Calculated properties

bilayer of GaSe-type Ga2SeTe (Te-Ga-Ga-Se from the bottom) on ZrSe2 sliding from AbC AbbA to AbC BccB stacking, sites lettered from the bottom, anions in capitals, strained to a common lattice
functional: optB86b-vdW
remark: not checked against measurements; rough, as the gap is nearly or fully closed; sensitive to the choice of valence shells
interlayer binding energy (in AbC AbbA stacking): 21.68 meV/Å²
sliding barrier (out of AbC AbbA stacking): 26.14 meV per unit cell
sliding barrier per area (out of AbC AbbA stacking): 2.038 meV/Å²
sliding barrier (out of AbC BccB stacking): 8.42 meV per unit cell
peak interlayer shear stress (out of AbC AbbA stacking): 404 MPa

AlI3* dissociation to AlI2* and I* on the Al/Sc-terminated Al3Sc(111) surface at a preadsorbed Cl coverage of 8.6 nm⁻², 1.16 nm² cell
functional: harmonic transition-state theory on optB88-vdW//rev-vdW-DF2
remark: the same calculation in rev-vdW-DF2 missed its lab check on clean surfaces' barriers; the saddle has no imaginary mode on a rigid slab; may be too fast, as any rise to the separated fragments isn't counted
log10 of the forward rate constant in s⁻¹ (200 °C): 1.3
log10 of the forward rate constant in s⁻¹ (300 °C): 3.2
log10 of the forward rate constant in s⁻¹ (400 °C): 4.5

PZO (PbZrO3) (Pbam, no. 55), Bi(Zr) center
functional: HSE06
remark: a further charge may be stable; this method missed its lab check
highest stable charge: 1 e
lowest stable charge: -3 e

amorphous Ga-Zn oxide (Ga:Zn = 2:1), O atom (bonded to 2 Ga and 2 Zn; 2.44 Å from the defect) at interstitial H (charge -1; as H on metal; nearest metals Ga at 1.7 Å, Zn at 1.8 Å, Ga at 2.2 Å, Zn at 3.0 Å and Ga at 3.1 Å)
functional: r2SCAN
remark: such values missed their lab check; a learned potential made the glass; usually not the lowest form at this charge
quadrupole coupling C_Q of ¹⁷O: -3.41 MHz
field-gradient asymmetry η: 0.32

GeO2 on Ge(110), O atom (bonded to 2 Ge at 1.73 to 1.79 Å with an angle of 134°; 3.4 Å from the defect's centre; 0.6 Å into the amorphous GeO2 from the interface) at a Ge dangling bond (backed by three Ge) (charge -1; 0.5 Å into the Ge from the interface) in a stack
functional: r²SCAN ΔSCF on HSE06 geometries
remark: atoms' shifts narrowly missed their lab check; one small model of the interface
core-level O 1s binding-energy shift (relative to the same atom without the defect): -0.41 eV

ZnInGaO4 (R3m), La on Ga's site, ordered model, neutral, 1e20 defects/cm³
functional: r²SCAN + T-matrix and Boltzmann transport
remark: this method missed its lab check; the real, disordered material conducts heat much less well
mean phonon-defect scattering rate (1.5 THz): 10 ns⁻¹

perovskite-type BaZrO3 with 2 Al on the Zr sublattice and 1 vacancy on the O sublattice per 8 formula units, lowest arrangement found, stress-free, space group Amm2
functional: PBEsol
remark: not checked against measurements
lowest zone-center optical phonon (39-atom cell, no LO-TO splitting): 48 cm-1
highest zone-center optical phonon (39-atom cell, no LO-TO splitting): 821 cm-1

β-Si3N4(0001) with a mixed termination of 6.0 OH nm⁻² and 6.0 NH nm⁻², etch step (*N)2Si(OH)2 + H2O(g) + H2O(g) → (*N)Si(OH)3 + *NH + H2O(g) (H2O breaking the Si-N back bond, with a second H2O as the proton's relay; once the site has reacted with 1 H2O; the site also has a dative bond to *NH2), 1.50 nm² cell
functional: r²SCAN+rVV10
remark: the surface is metastable, as it has a lower form
zero-point correction to the co-adsorption energy of both molecules before reaction: 0.22 eV

monoclinic ZrO2 (P21/c), Zn on Zr's site, charge -1, spin 1/2, about C1 symmetry, nucleus: Zn with 3 O at 2.00 to 2.05 Å, part of the defect, 2.6 Å from the atom with the most spin
functional: r²SCAN on HSE06 geometries
remark: this charge is never the stable one
quadrupole coupling eQVzz/h of ⁶⁷Zn: 22.3 MHz
net spin on the atom (in its Voronoi cell): 0.008 electrons

gaseous Co(iPr-amd), name: (N,N'-diisopropylacetamidinato)cobalt
functional: G0W0@ωB97X-D3(BJ)//ωB97X-D3(BJ)
remark: not checked against measurements
binding energy of occupied level 13 (counted from the highest, with levels of like energy grouped): 10.9 eV
binding energy of occupied level 14 (counted from the highest, with levels of like energy grouped): 11.0 eV
binding energy of occupied level 15 (counted from the highest, with levels of like energy grouped): 11.8 eV
binding energy of occupied level 16 (counted from the highest, with levels of like energy grouped): 11.8 eV
binding energy of occupied level 17 (counted from the highest, with levels of like energy grouped): 12.2 eV
binding energy of occupied level 18 (counted from the highest, with levels of like energy grouped): 12.5 eV

the reaction CH3CH(CH3)OH* → CH3C(CH3)OH* + H* on Rh(111) precovered with 3.0 CH2CHCH2 per nm², 1.01 nm² cell
functional: harmonic transition-state theory on r²SCAN+rVV10//rev-vdW-DF2
remark: the same calculation in rev-vdW-DF2 missed its lab check on clean surfaces' barriers; the slab's lower magnetic state isn't used; may be too fast, as any rise to the separated fragments isn't counted
log10 of the forward rate constant in s⁻¹ (200 °C): 2.8
log10 of the forward rate constant in s⁻¹ (300 °C): 4.4
log10 of the forward rate constant in s⁻¹ (400 °C): 5.5
log10 of the reaction probability per collision from the gas (300 °C, if the layer doesn't block it): -5.0

the reaction MoO2(acac)2* → MoO2(CH3C(O)CC(CH3)O)(acac)* + H* on Mo(110) precovered with 14.3 Al per nm², 1.75 nm² cell, acac: acetylacetonate
functional: RPBE//rev-vdW-DF2
remark: the barrier may be too high, as the path starts above the reactants' lowest state
activation barrier from the adsorbed reactant: 0.91 eV
energy of the transition state relative to the gas-phase reactant: -1.28 eV
energy of the transition state less that on the clean surface, both relative to the gas: 0.75 eV

theta-aluminum oxide (C2/m, no. 12), nearest-neighbor V(Al)–N(O) pair, charge -3, spin 1/2, on the Al site with 4 O at a mean 1.77 Å and the O site with 3 Al at a mean 1.83 Å, about Cs symmetry, nucleus: O with 4 Al at 1.80 to 2.03 Å, 2.46 Å from the atom with the most spin, mean of 2 alike
functional: PBEsol on HSE06 geometries
isotropic ¹⁷O hyperfine coupling a: -15.0 MHz
axial ¹⁷O hyperfine coupling b (A∥ = a + 2b): -6.16 MHz
quadrupole coupling eQVzz/h of ¹⁷O: 1.02 MHz
net spin on the atom (in its Voronoi cell): 0.035 electrons

amorphous GaZnO_x (Ga/Zn = 1/2), H atom (neighbours Ga at 1.60 Å (which has 3 O); nearest O at 2.73 and 2.73 Å) at an O vacancy holding one H (charge 0; as H on metal; the missing O was bonded to 3 Ga; nearest metals Ga at 1.7 Å, Ga at 1.9 Å, Ga at 2.3 Å, Zn at 3.4 Å and Zn at 3.7 Å)
functional: r2SCAN
remark: a learned potential made the glass; it may ionize in a larger cell; this form is never the stable one in HSE06
net s spin on the atom (in its PAW sphere): 0.024 electrons

thermal ALD of RuAl on Al/Ru-terminated RuAl(110) from Ru(acac)3, then Al(CH3)3, doses: 10 Pa for 2 s then 100 Pa for 10 s, with 5 s purges, acac: acetylacetonate
functional: a mean-field microkinetic model on optB88-vdW//rev-vdW-DF2 (worse than guessing on published processes)
remark: this model missed its lab check; the precursor already loosens a ligand as it lands; the model has no sink for the precursor's carbon, so any that stays limits growth; no growth of RuAl, with solid C favoured; that may be false, as this functional puts deposition too far uphill
net Al growth per cycle (200 °C): 0.00 atoms/nm²
net Ru growth per cycle (200 °C): 0.00 atoms/nm²
net Al growth per cycle (400 °C): 0.022 atoms/nm²
net Ru growth per cycle (400 °C): 0.00 atoms/nm²

zirconium nitride (ZrN) (Fm-3m, no. 225), interstitial osmium diffusion
functional: r2SCAN
Bader charge of Os (at the transition state): -0.52 e
magnetic moment of Os (at the transition state): 0 μB
relaxation volume (at the transition state): 27.3 Å³
shortest Os-N distance (at the transition state): 2.02 Å
shortest Os-Zr distance (at the transition state): 2.25 Å